DFT results

rhombohedral lanthanum aluminium oxide by vdW-DF2 -> lattice constant a 5.494 Å, lattice constant c 13.400 Å [experiment: a = 3.79 Å (pseudo-cubic perovskite, single crystal, pseudo-cubic lattice parameter)]